thermal NiSi ALD on NiSi(111) (Ni/Si termination) with the amidinate precursor Ni(Me-amd)2 dosed before the co-reactant SiH2I2, doses: 10 Pa for 2 s then 100 Pa for 10 s, with 5 s purges, Me-amd: N,N'-dimethylacetamidinate; a mean-field microkinetic model on r²SCAN+rVV10//rev-vdW-DF2 (worse than guessing on published processes) (remark: this model missed its lab check; growth from the precursor alone may be false; the precursor already loosens a ligand as it lands; the model has no sink for the precursor's carbon, so any that stays limits growth; some by-products' volatility is assumed; unlimited, CVD-like growth from an endless supply of gas, off the film's composition, with solid C favoured; the outcome rests on a by-product's vapour pressure, which is very unsure); net Ni growth per cycle at 300 °C 430 atoms/nm²; net Si growth per cycle at 300 °C 5.4 atoms/nm²
thermal ALD of NiSi2 on Si-terminated NiSi2(111) using NiCp2 followed by SiH2Cl2, doses: 10 Pa for 2 s then 100 Pa for 10 s, with 5 s purges; a mean-field microkinetic model on optB88-vdW//rev-vdW-DF2 (worse than guessing on published processes) (remark: this model missed its lab check; growth from the precursor alone may be false; the model has no sink for the precursor's carbon, so any that stays limits growth; some by-products' volatility is assumed; saturation is unsure, as dense layers rebuild the surface; self-limited growth, off the film's composition, with solid SiC favoured); net Ni growth per cycle at 400 °C 2.9 atoms/nm²; net Si growth per cycle at 400 °C 3.5 atoms/nm²
thermal ALD of Ni2Si on Ni-terminated δ-Ni2Si(100) (axes b < a < c) from NiCp2, then SiH4, then H2, doses: 10 Pa for 2 s then 100 Pa for 10 s then 100 Pa for 10 s, with 5 s purges; a mean-field microkinetic model on optB88-vdW//rev-vdW-DF2 (worse than guessing on published processes) (remark: this model missed its lab check; the model has no sink for the precursor's carbon, so any that stays limits growth; saturation is unsure, as dense layers rebuild the surface; self-limited growth, off the film's composition); net Ni growth per cycle at 200 °C 0.72 atoms/nm²; net Si growth per cycle at 200 °C 1.4 atoms/nm²; net Ni growth per cycle at 400 °C 1.6 atoms/nm²; net Si growth per cycle at 400 °C 3.2 atoms/nm²